With r2SCAN+rVV10, we obtain for H2O adsorbed on a full inhibitor layer of chlorotrimethylsilane (bound by SiMe3Cl → SiC3H9* + Cl*; 2.0 per nm²) on clean W(110) surface (simulation cell cross-section 1.48 nm²) (remark: includes a rearrangement of the surface) a minimum O(molecule)–W(surface) distance of 2.30 Å, a minimum H(molecule)–Cl(surface) distance of 2.07 Å and a Bader charge of the adsorbate of -0.02 e.